Calculated properties

Task: estimate the HSE06 hybrid DFT result for Cu on Zn's site in wurtzite ZnO in P63mc (charge +1, spin 1, about C1 symmetry, nucleus: Zn with 4 O at 1.95 to 2.05 Å, 3.22 Å from the atom with the most spin) (remark: the isotropic part lacks core polarization).
Answer: principal ⁶⁷Zn hyperfine value (smallest in size) -2.72 MHz, principal ⁶⁷Zn hyperfine value (middle in size) -4.05 MHz and principal ⁶⁷Zn hyperfine value (largest in size) -4.28 MHz